amorphous In-Zn oxide (In:Zn = 1:2), O atom (bonded to 1 In and 3 Zn; 3.03 Å from the defect) at an O vacancy (charge +2; the missing O was bonded to 1 In and 3 Zn; nearest metals Zn at 2.0 Å, Zn at 2.2 Å, In at 2.4 Å, Zn at 2.7 Å and Zn at 3.3 Å) by HSE06 on r2SCAN geometries (remark: such values missed their lab check; a learned potential made the glass; includes a lasting rearrangement of the glass) -> quadrupole coupling C_Q of ¹⁷O 3.02 MHz